formula & symmetry & case & functional & result \\
\hline
RhIrNi2Al4 & Pmm2 & - & DFT-PBEsol & lowest optical phonon at the zone centre (negative if imaginary) 74.94 cm⁻¹; electron-phonon coupling constant λ 0.311; electrons' mean free path at 300 K 18.42 nm \\
rocksalt cadmium(II) oxide & - & -2.25% equibiaxial strain in (110), other strain components zero & DFT-r2SCAN & lowest optical phonon at the zone centre (negative if imaginary) 285.7 cm⁻¹ \\
boron iodide (BI$_{3}$) & P6$_{3}$/m & - & HSE06+D3 & lowest optical phonon at the zone centre (negative if imaginary) 17.75 cm⁻¹ \\
Si$_{7}$Ge$_{9}$ & P3m1 & uniaxial strain ε = +2.4% along [0001] & DFT-PBEsol & lowest optical phonon at the zone centre (negative if imaginary) 36.98 cm⁻¹ \\
CaZnCu & P4/nmm & - & DFT-PBEsol & lowest optical phonon at the zone centre (negative if imaginary) 84.50 cm⁻¹; resistivity from phonons at 300 K (in the basal plane) 10.24 μΩ cm; resistivity from phonons at 300 K (along c) 30.71 μΩ cm; electron-phonon coupling constant λ 0.348; electrons' mean free path at 300 K 9.401 nm \\
beta-nickel monoaluminide & - & uniaxial strain ε = -2% along [110] & optB88-vdW & lowest optical phonon at the zone centre (negative if imaginary) 273.7 cm⁻¹ \\
IrRhZnGa & F$\bar{4}$3m & - & DFT-r2SCAN & lowest optical phonon at the zone centre (negative if imaginary) 165.4 cm⁻¹ \\
In$_{4}$P$_{3}$As & P3m1 & uniaxial strain ε = +1.6% along [0001] & DFT-PBEsol & lowest optical phonon at the zone centre (negative if imaginary) 38.41 cm⁻¹ \\
Gd2O2S & P-3m1 & on the lattice of Er2O2S & SevenNet-0 (machine-learned potential) & lowest optical phonon at the zone centre (negative if imaginary) 103.0 cm⁻¹ \\
Nb$_{2}$CuCS$_{2}$ & P3m1 & pressurized to 7.5 GPa & SevenNet-0 (machine-learned potential) & lowest optical phonon at the zone centre (negative if imaginary) 81.12 cm⁻¹ \\
indium(I) chloride (InCl) & Cmcm & -0.75% (001) biaxial strain & DFT-r2SCAN & lowest optical phonon at the zone centre (negative if imaginary) 22.07 cm⁻¹; mean electronic relative permittivity 5.948; long-wavelength refractive index (mean over directions) 2.439 \\
Cd2AlBiO6 & R3 & - & DFT-r2SCAN & lowest optical phonon at the zone centre (negative if imaginary) 110.3 cm⁻¹ \\
Cs$_{3}$RbPd$_{2}$Te$_{4}$ & C2 & - & DFT-r2SCAN & lowest optical phonon at the zone centre (negative if imaginary) 35.05 cm⁻¹ \\
half-Heusler MgPtSb & F-43m & +1% biaxial strain in the (110) plane & DFT-HSE06 & lowest optical phonon at the zone centre (negative if imaginary) 131.8 cm⁻¹ \\
SnGe & P$\bar{3}$m1 & pressurized to 2 GPa & vdW-DF3-opt1 & lowest optical phonon at the zone centre (negative if imaginary) 29.42 cm⁻¹ \\
InGaB$_{2}$N$_{4}$ & I$\bar{4}$2m & -0.8% (110) biaxial strain & DFT-r2SCAN & lowest optical phonon at the zone centre (negative if imaginary) 212.2 cm⁻¹; mean lattice thermal conductivity at 300 K 31.26 W/(m K); lattice thermal conductivity across the c axis at 300 K 30.95 W/(m K); lattice thermal conductivity along the c axis at 300 K 31.88 W/(m K); mean lattice thermal conductivity at 300 K with a single isotope of each element 31.70 W/(m K) \\